Calculated properties

Calculations on CoO₂ (No. 87) with r²SCAN+rVV10 yield a calculated direct band gap of 0.12 eV. With PBE, we obtain for Tm₂NiAs₂ (No. 194) (remark: 4f moments left out) a net magnetic moment μ of 0.00 Bohr magnetons per atom. With r²SCAN+rVV10, we obtain for Eu₂PO₃N (No. 36) a theoretical density of 6.47 g/cm³, a decomposition energy (negative if stable) of 121 meV atom⁻¹ and an E_coh of 5.63 eV per atom. Calculations on Sc₂Pd₂In (No. 71) with r2SCAN yield a mean atomic volume of 19.3 Å^3/atom. With HSE06, we obtain for (H₃PO)(PI₃) (No. 1) a calculated direct band gap of 2.71 eV. With r²SCAN+U, we obtain for Li2OsVO6 (Pnn2) a mean atomic volume of 10.1 Å^3/atom. With r²SCAN+U, we obtain for LiFeO(AsO₄) (No. 2) a maximum magnetic moment on an individual atom of 3.40 Bohr magnetons, a magnetization of 0.00 T and an energy gain of the FM state over the most stable alternative spin configuration of -8 meV per magnetic atom. Calculations on Ti₆Nb₇Mo₃Cu₂ (No. 99) (compare: mixture) with PBEsol against the same mixture yield a PBEsol energy relative to the mixture of competing phases of 35 meV atom⁻¹. With r2SCAN, we obtain for NaBa₂Nb₃O₁₀ (No. 38) a calculated E_gap of 1.32 eV. Calculations on hexagonal FeSe (P63/mmc) with r2SCAN yield a theoretical density of 6.33 g/cm³, an E_coh of 3.86 eV per atom and a DOS at the Fermi level of 0.642 per eV per atom. Experiment gives FeSe (P63/mmc) a density of 6.7 g/cm³ (hexagonal, 298 K). Experiment gives FeSe (P4/nmm) a cohesive energy of 707 kJ/mol (heats of formation). Calculations on ordered In₀.₅Ga₀.₅TeI (No. 156) with HSE06 yield a calculated E_gap of 1.56 eV. With PBEsol, we obtain for PbHgF₆ (No. 148) a theoretical density of 6.50 g/cm³. Calculations on θ-Al₂O₃ (No. 12) with r2SCAN yield a ΔE_f of -3.29 eV per atom. As measured, Al2O3 (phase not stated) has a formation enthalpy of -3.474 eV/atom (298.15 K). With PBE, we obtain for TiIrGe (No. 194) a mean atomic volume of 15.1 Å^3/atom. Calculations on TlSe-type TlInSe₂ with rev-vdW-DF2 yield a net magnetic moment μ of 0.00 Bohr magnetons per atom. Calculations on MoN (No. 187) with PBEsol yield a calculated E_gap of 0.00 eV. Experiment gives MoN (phase not stated) a band gap of 0 eV (a metal, no gap). Calculations on FeIr (No. 129) with r2SCAN yield a ΔE_f of -0.06 eV per atom. Calculations on KPd₂P₂ (No. 139) (nonmagnetic calculation) with r2SCAN yield a mean atomic volume of 21.4 Å^3/atom. With r²SCAN+rVV10, we obtain for LiCoN (No. 62) a mean atomic volume of 9.9 Å^3/atom. Calculations on TiMn₅Ga₃Sn (No. 8) with r²SCAN+rVV10 yield a mean atomic volume of 15.2 Å^3/atom. With r²SCAN+rVV10, we obtain for PaI₃ (No. 194) a net magnetic moment μ of 0.00 Bohr magnetons per atom. With PBE, we obtain for Ca₂Hf₅O₁₂ (No. 1) a theoretical density of 7.98 g/cm³ and an E_coh of 7.24 eV per atom. With r²SCAN+rVV10, we obtain for LiCaBi (No. 189) a net magnetic moment μ of 0.00 Bohr magnetons per atom. Calculations on Pu2C3-type Y₂C₃ with r2SCAN yield a mean atomic volume of 14.0 Å^3/atom.